First-principles data

Task: estimate the DD-PBE0 on HSE06 geometries result for the (Hf_Al–Hf_Al) defect complex in w-aluminium nitride (charge 0, spin 1, about Cs symmetry, nucleus: Al with 4 N at 1.88 to 1.89 Å, 3.27 Å from the atom with the most spin, mean of 2 alike) (remark: the ground state is unsure).
Answer: aluminum-27 nuclear quadrupole coupling eQV_zz/h 1.67 MHz and integrated spin magnetization in the atom's Voronoi volume 0.008 electrons

Task: estimate the RPBE//r2SCAN+rVV10 result for the reaction O-Co(C5H5)* + NH3 → O-Co(NH2)* + CpH (co-reactant's ligand exchange; following O-H* + CoCp2 → O-Co(C5H5)* + CpH; the grafted Co is bonded to one O and one OH of the surface) on α-cristobalite SiO2(101) terminated by 4.9 non-geminal single silanol groups per nm² (lateral cell area of 1.63 nm²) (remark: not checked against measurements; its electronic state is in doubt; the reference surface isn't in its lowest form).
Answer: adsorption energy before reaction, E(adsorbed) − E(separated) -0.99 eV, reaction energy from separated reactants to separated products 0.82 eV, reaction energy ΔE, separated reactants → separated products, at the most favorable site found 0.73 eV and reaction energy ΔE, separated reactants → adsorbed products (before desorption) 0.34 eV

Task: estimate the PBEsol result for the band of the C-H stretch of CH3 bonded to N (the higher in wavenumber of 2 such; 4 modes per cell) at the reacting site after the step Hf(NMe2)4 → Hf(NMe2)3* + NMe2* on bare Ir(111) (1.0 nm² cell) (remark: the product may have lower forms).
Answer: average length of the stretching bonds 1.111 Å

Task: estimate the PBEsol result for complex of one Si atom on an Mo site and one Mo vacancy in moly disilicide in #139 (remark: the same calculation in r2SCAN missed its lab check on diffusion in compounds; a lower path may exist; may not be converged with the cell's size).
Answer: Q⊥c (formation plus migration), stoichiometric crystal at 300 °C 10.12 eV and activation energy for diffusion along c (formation + migration), stoichiometric crystal at 300 °C 12.34 eV

Task: estimate the r2SCAN with HSE06 band edges result for the Nb_Al defect in YAl3N4 in #8 (alloy with ordered site occupancy, 2a crystallographic site with 4 adjacent nitrogen atoms, 1.95 Å away on average) (remark: such peaks were too low in GaN).
Answer: peak photon energy emitted if hole capture by the +1 charge state is radiative 1.73 eV

Task: estimate the transition-state theory on rev-vdW-DF2//r2SCAN+rVV10 result for the etch step (*Ge)2(*GeH)GeBr + HCl(g) → (*Ge)2GeBrCl + *GeH2 (HCl breaking the Ge-Ge dimer bond) on germanium (100) surface in the 2×1 reconstruction with one hydrogen atom at each end of every dimer (1.28 nm² slab model) (remark: r2SCAN+rVV10 missed its lab check on barriers; a lower path may exist).
Answer: log₁₀[r(1 Torr, 25 °C)/s⁻¹] for reaction from the gas phase (r per free site) -14.7, log₁₀[r(1 Torr, 250 °C)/s⁻¹] for reaction from the gas phase (r per free site) -7.0, log₁₀[r(1 Torr, 600 °C)/s⁻¹] for reaction from the gas phase (r per free site) -2.8, log10 k (k in s⁻¹, reaction from the adsorbed state, 25 °C) -9.5, log10 k (k in s⁻¹, reaction from the adsorbed state, 250 °C) -0.2 and log10 k (k in s⁻¹, reaction from the adsorbed state, 600 °C) 4.8

Task: estimate the PBEsol at r2SCAN's lattice result for the (N_i–As_Si) defect complex in 4H-carborundum in #186 (4H polytype, charge +1, C1 symmetry, local vibrational mode: the 3rd highest of 4) (remark: may lie within the host's longitudinal optical band).
Answer: harmonic vibrational frequency 985 cm^-1

Task: estimate the rev-vdW-DF2 result for atomic oxygen incorporated interstitially just below the (111)-oriented Pt surface (weakest-bound of 7 O_ads per cell (14.8 nm⁻²) taken to its lowest-energy O_sub site ≤ 2.15 Å deep, the rest remaining O_ads) (remark: this method missed its lab check on pure metals; a host atom moved far off its site; metastable, as a structure with a displaced host atom lies lower; reference state: metastable, as a structure with a displaced host atom lies over 1 eV lower).
Answer: energy relative to the adsorbed state O* -0.91 eV

Q: What does r2SCAN + one-dimensional multiphonon theory with HSE06 coupling give for the (W_In–F_O) defect complex in indium gallium zinc oxide in #10 (ordered cations, In site: 6 O, ⟨d⟩ = 2.19 Å, O site: 1 Ga + 3 In, ⟨d⟩ = 2.15 Å, M = 1 μB (q = +3) and 2 μB (q = +2)) (remark: the pair isn't bound at some charges; the repulsion is overstated; such values missed their lab check badly, and real capture can be far faster)?
A: The hole capture cross-section σ_p at 300 K via direct multiphonon emission, defect charge q = +2 before capture is 2.9e-24 cm².

Task: estimate the HSE06 result for the Hg_Ga defect in beta-gallium sesquioxide (charge +1, spin 1, on the Ga site with 6 O at a mean 2.00 Å, about Cs symmetry, nucleus: Ga with 6 O at 1.91 to 2.13 Å, 3.19 Å from the atom with the most spin, mean of 2 alike) (remark: the isotropic part lacks core polarization).
Answer: ⁶⁹Ga isotropic hyperfine coupling -18.1 MHz and anisotropic part (A∥ − a_iso)/2 of the ⁶⁹Ga hyperfine interaction -0.09 MHz

Q: What does r2SCAN with HSE06 band edges give for the Ni_Si defect in zircon-type ZrSiO4 (remark: such peaks were too low in GaN; this method missed its lab check on levels)?
A: The peak photon energy emitted if hole capture by the -2 charge state is radiative is 2.78 eV.

Q: What does r2SCAN on HSE06 geometries give for the (Zr_Hf–In_Hf) defect complex in baddeleyite-type hafnium(IV) oxide (charge 0, spin 1/2, about C1 symmetry, nucleus: O with 3 Hf at 2.16 to 2.25 Å and 1 In at 2.21 Å, 2.62 Å from the atom with the most spin) (remark: in a test radical the isotropic part was over 25% off the all-electron value)?
A: The ¹⁷O isotropic hyperfine coupling constant is -1.85 MHz and the ¹⁷O dipolar hyperfine coupling T (A∥ = a_iso + 2T) is -4.26 MHz.